Computed values

PET-OMat-S (machine-learned potential) run on C₆Cs₂FeMgN₆ (space group No. 225), neutral Xe at an interstitial site (Xeᵢ), pure-element reservoirs, 32-atom supercell finished: formation enthalpy = 3.22 eV
vdW-DF2 run on W3MoN4 (space group Pmn21), neutral Mo vacancy, 32-atom cell, from the pure elements (remark: doubtful: it includes the strain energy of another functional's geometry) finished: formation enthalpy = -3.72 eV
PBEsol run on GaIn₆N₇ (space group No. 44), neutral O at an interstitial site (Oᵢ), pure-element reservoirs, 28-atom supercell finished: formation enthalpy = 0.36 eV
SCAN run on Zr2Ge3SiN8 (space group Imm2), neutral N vacancy (next to 3 Ge), 28-atom cell, from the pure elements (remark: doubtful: it includes the strain energy of another functional's geometry) finished: formation enthalpy = 1.48 eV
PET-OMat-S (machine-learned potential) run on Pd₃Zr (space group No. 221), neutral Pd monovacancy (V_Pd), 32-atom cell, Pd-rich growth conditions finished: formation enthalpy = 2.37 eV
LDA run on FeHf₄Pt (space group No. 124), neutral O at an interstitial site (Oᵢ), pure-element reservoirs, 24-atom supercell (remark: doubtful: it includes the strain energy of another functional's geometry) finished: formation enthalpy = -5.39 eV
PET-OMat-S+D3(BJ) (machine-learned potential) run on ordered Ga₀.₂₅Al₀.₇₅P₀.₂₅As₀.₇₅ (space group No. 156), neutral As monovacancy (V_As) (next to 3 Al and 1 Ga), pure-element reservoirs, 32-atom supercell finished: formation enthalpy = 3.54 eV
HSE06 run on N₄NbTiZr₂ (space group No. 99), neutral N monovacancy (V_N) (next to 1 Ti and 5 Zr), pure-element reservoirs, 32-atom supercell (remark: doubtful: it includes the strain energy of another functional's geometry) finished: formation enthalpy = 3.32 eV
AM05 run on Sr₄Te₃ (space group No. 166), neutral native Te interstitial (Teᵢ), 28-atom cell, Sr-rich growth conditions (remark: doubtful: it includes the strain energy of another functional's geometry) finished: formation enthalpy = -0.18 eV
optB88-vdW run on cubic trihafnium tetranitride, neutral H at an interstitial site (Hᵢ), 28-atom cell, N-rich growth conditions (remark: doubtful: it includes the strain energy of another functional's geometry) finished: formation enthalpy = 2.38 eV
mBEEF run on MgCd3Hg4Te8 (space group Pmm2), neutral F interstitial, 32-atom cell, from the pure elements (remark: doubtful: it includes the strain energy of another functional's geometry) finished: formation enthalpy = -1.65 eV
MACE-MPA-0 (machine-learned potential) run on Ga2O3 (space group R3m), neutral O vacancy (site 3 of 3), 35-atom cell, Ga-rich finished: formation enthalpy = 0.66 eV